| Compound | Space group | Theory | Result |
|---|---|---|---|
| HfSnAs2 | #187 | r²SCAN | density of states at the Fermi energy including spin-orbit interaction 0.17 per eV per atom |
| Hf2CrZn | #123 | r²SCAN | density of states at the Fermi energy including spin-orbit interaction 0.73 per eV per atom; cohesive energy including spin-orbit coupling 4.32 eV/atom |
| Nb6TeSe2 | #12 | r²SCAN+rVV10 | density of states at the Fermi energy including spin-orbit interaction 0.67 per eV per atom |
| Hf2Ru3Ir3 | #47 | r²SCAN | density of states at the Fermi energy including spin-orbit interaction 1.04 per eV per atom; cohesive energy including spin-orbit coupling 6.73 eV/atom |
| Y2Pt5B | #8 | r²SCAN | density of states at the Fermi energy including spin-orbit interaction 0.23 per eV per atom; cohesive energy including spin-orbit coupling 6.00 eV/atom |
| URuSb2 | #129 | r²SCAN | density of states at the Fermi energy including spin-orbit interaction 0.72 per eV per atom |
| Ca2Cu2Sn | #71 | r²SCAN | density of states at the Fermi energy including spin-orbit interaction 0.29 per eV per atom |
| NpB4 | #127 | r²SCAN | density of states at the Fermi energy including spin-orbit interaction 0.23 per eV per atom |
| Pd6AgSb | #123 | r²SCAN | density of states at the Fermi energy including spin-orbit interaction 0.73 per eV per atom |
| Nb2IrGa3 | P63/mmc | r²SCAN | density of states at the Fermi energy including spin-orbit interaction 0.39 per eV per atom |
| Ti2Au2Ga | #65 | r²SCAN | density of states at the Fermi energy including spin-orbit interaction 0.55 per eV per atom |
| Sc2Ru3Sn | #164 | r²SCAN | density of states at the Fermi energy including spin-orbit interaction 0.69 per eV per atom |
| Rb2PdSnBr6 | #225 | r²SCAN+rVV10 | density of states at the Fermi energy including spin-orbit interaction 0.19 per eV per atom |
| Hf4MnZn3 | #123 | r²SCAN | density of states at the Fermi energy including spin-orbit interaction 0.36 per eV per atom; cohesive energy including spin-orbit coupling 4.18 eV/atom |
| Y2CuSn6 | #65 | r²SCAN | density of states at the Fermi energy including spin-orbit interaction 0.28 per eV per atom |
| Zr2Pt2Ag | #127 | r²SCAN | density of states at the Fermi energy including spin-orbit interaction 0.70 per eV per atom |